rev-vdW-DF2 gives EtCp–SiI bond scission in adsorbed cyclo[C(CH$_2$CH$_3$)(SiI)CHCHCHCH] on Co/Si-terminated CoSi$_2$(110) (both fragments adsorbed) (remark: the barrier may be too low, as DFT didn't follow the whole path) a C-Si bond length in the transition state (breaking bond) of 2.58 Å, a modulus of the imaginary harmonic frequency of the transition structure on a rigid slab of 77 1/cm, a transition-state net Bader charge of the adsorbate of -0.58 e and a ΔZPE‡ (forward) of -0.04 eV.